crystal & symmetry & case & experiment & method & remark & result \\
\hline
CuAl2 & No. 164 & +2.4% biaxial (0001) strain at constant perpendicular cell length & - & EAM (force field) & - & strain energy per atom 13.69 meV per atom; mean biaxial stress (tension positive) 6.350 GPa \\
AgScRb2Cl6 & No. 123 & under uniaxial strain of +1% in the [110] direction & - & DFT-PBEsol & - & mh* (harmonic average over directions) 0.812 mₑ; strain energy per atom 0.218 meV per atom; uniaxial tensile stress (negative in compression) 0.330 GPa \\
Hg5SSe4 & No. 160 & - & - & DFT (r2SCAN) & - & volume per atom 29 Å3/atom \\
PbCdSSe & No. 8 & - & - & DFT-PBE & - & crystallographic density Dx 5.866 g cm⁻³; mean nearest-neighbour distance 2.665 angstrom; cell length a 19.20 angstrom; cell length b 4.328 angstrom; unit-cell edge length c 9.367 angstrom; angle between the a and c axes of the conventional cell 110.0 deg \\
willemite-II Si3N4 & No. 220 & +3% isotropic strain within the (001) plane & unstrained Si3N4 (amorphous): electronic permittivity 3.8 & DFT-PBE & - & wavenumber of the lowest-lying optical phonon at the Brillouin zone centre (negative if imaginary) 267.1 cm⁻¹; average ε∞ 4.795 \\
NiCoFe2 & No. 123 & uniaxial strain ∥ [100]: -2.25%, transverse dimensions constant & - & DFT-PBE & doubtful: it includes the strain energy of another functional's geometry & strain energy per atom 20.25 meV per atom \\
Be3MgO4 & Pm & - & - & DFT-PBEsol & - & Hill shear modulus 89.73 GPa; Young's modulus (Voigt–Reuss–Hill average) 231.2 GPa; Poisson's ratio (Voigt–Reuss–Hill average) 0.288; polycrystalline longitudinal sound velocity 10.07 km s⁻¹; transverse sound velocity vt of the polycrystalline aggregate 5.494 km s⁻¹ \\
AlNbO4 & Cmmm & +1% biaxial strain in the (001) plane & - & GW (G₀W₀@PBEsol) & - & calculated electronic band gap 2.9 eV \\